DFT results

compound; system; functional; result
product complex of the gas-phase ligand exchange Rh(acac)3 + AlH3 → RhH(acac)2 + AlH2(acac); "singlet; acac: acetylacetonate"; ωB97X-D3(BJ); "Rh-O distance (bond that the reaction breaks) 3.81 Å; Rh-O Mayer bond order (bond that the reaction breaks) 0.00; Al-H distance (bond that the reaction breaks) 2.98 Å; Al-H Mayer bond order (bond that the reaction breaks) 0.00; Rh-H distance (bond that the reaction forms) 1.48 Å; Rh-H Mayer bond order (bond that the reaction forms) 0.96"
reactant complex of the gas-phase protolysis Rh(acac)(cod) + N2H4 → Rh(NH2NH)(cod) + Hacac; "singlet; Hacac: acetylacetone (enol), acac: acetylacetonate, cod: 1,5-cyclooctadiene"; ωB97X-D3(BJ); "Rh-O distance (bond that the reaction breaks) 2.05 Å; Rh-O Mayer bond order (bond that the reaction breaks) 0.73; H-N distance (bond that the reaction breaks) 1.02 Å; H-N Mayer bond order (bond that the reaction breaks) 0.96; Rh-N distance (bond that the reaction forms) 3.42 Å; Rh-N Mayer bond order (bond that the reaction forms) 0.06"
the transition state of the gas-phase ligand exchange Rh(acac)(cod) + Al(CH3)3 → Rh(CH3)(cod) + Al(acac)(CH3)2; "singlet path, step 2 of 2; acac: acetylacetonate, cod: 1,5-cyclooctadiene"; ωB97X-D3(BJ); "Rh-O distance (bond that the reaction breaks) 2.09 Å; Rh-O Mayer bond order (bond that the reaction breaks) 0.23; Al-C distance (bond that the reaction breaks) 2.39 Å; Al-C Mayer bond order (bond that the reaction breaks) 0.30; Rh-C distance (bond that the reaction forms) 2.10 Å; Rh-C Mayer bond order (bond that the reaction forms) 0.82"
gaseous Rh(OAc)3; name: tris(acetato)rhodium; ωB97X-D3(BJ); "Rh-O distance (center to ligand) 2.045 Å; smallest O-Rh-O angle 64 degrees; largest O-Rh-O angle 165 degrees"
gaseous Rh(OMe)2; name: dimethoxorhodium; ωB97X-D3(BJ); "Rh-O distance (center to ligand) 1.931 Å; O-Rh-O angle 180 degrees"
gaseous Rh(OAc)2⁻; singlet, anion of: bis(acetato)rhodium; ωB97X-D3(BJ); "Rh-O distance (center to ligand) 2.147 Å; smallest O-Rh-O angle 61 degrees; largest O-Rh-O angle 180 degrees"
transition state of the gas-phase protolysis Rh(acac)3 + CH3OH → Rh(CH3O)(acac)2 + Hacac; "singlet path; Hacac: acetylacetone (enol), acac: acetylacetonate"; ωB97X-D3(BJ); "Rh-O distance (breaking bond) 2.11 Å; Rh-O Mayer bond order (breaking bond) 0.26; H-O distance (breaking bond) 2.60 Å; H-O Mayer bond order (breaking bond) 0.00; Rh-O distance (forming bond) 1.95 Å; Rh-O Mayer bond order (forming bond) 0.83"
gas-phase oxygen transfer RhCp + N2O → RhOCp + N2; -; ωB97X-D3(BJ); "Rh-O distance (new bond in the first product) 1.70 Å; Rh-O Mayer bond order (new bond in the first product) 1.71; Hirshfeld charge on the Rh in the first product 0.37 e"
transition state of the gas-phase silylation Rh(hfac)(CO)2 + Si2H6 → Rh(SiH3)(CO)2 + SiH3OC(CF3)(CHC(CF3)(O)); "singlet path, step 2 of 2; hfac: hexafluoroacetylacetonate"; ωB97X-D3(BJ); "Rh-O distance (bond that the reaction breaks) 2.09 Å; Rh-O Mayer bond order (bond that the reaction breaks) 0.26; Si-Si distance (bond that the reaction breaks) 2.99 Å; Si-Si Mayer bond order (bond that the reaction breaks) 0.15; Rh-Si distance (bond that the reaction forms) 2.35 Å; Rh-Si Mayer bond order (bond that the reaction forms) 0.81"
gaseous Rh(acac)(C4H6); name: (acetylacetonato)(butadiene)rhodium; ωB97X-D3(BJ); "Rh-O distance (center to ligand) 2.044 Å; shortest Rh-C distance (center to ligand) 2.068 Å; longest Rh-C distance (center to ligand) 2.110 Å; C4H6-Rh-O angle 135 degrees; O-Rh-O angle 90 degrees"
intermediate of the gas-phase silylation Rh(acac)(cod) + Si2H6 → Rh(SiH3)(cod) + SiH3OC(CH3)(CHC(CH3)(O)); "singlet, whose only reacting bonds are the old Rh-O and the new Rh-Si; acac: acetylacetonate, cod: 1,5-cyclooctadiene"; ωB97X-D3(BJ); "Rh-O distance (bond that the reaction breaks) 2.05 Å; Rh-O Mayer bond order (bond that the reaction breaks) 0.77; Si-Si distance (bond that the reaction breaks) 2.94 Å; Si-Si Mayer bond order (bond that the reaction breaks) 0.15; Rh-Si distance (bond that the reaction forms) 2.30 Å; Rh-Si Mayer bond order (bond that the reaction forms) 0.89"
transition state of the gas-phase silylation Rh(hfac)(CO)2 + SiH4 → Rh(SiH3)(CO)2 + Hhfac; "singlet path; Hhfac: hexafluoroacetylacetone (enol), hfac: hexafluoroacetylacetonate"; ωB97X-D3(BJ); "Rh-O distance (breaking bond) 2.04 Å; Rh-O Mayer bond order (breaking bond) 0.42; H-Si distance (breaking bond) 2.53 Å; H-Si Mayer bond order (breaking bond) 0.04; Rh-Si distance (forming bond) 2.34 Å; Rh-Si Mayer bond order (forming bond) 0.90"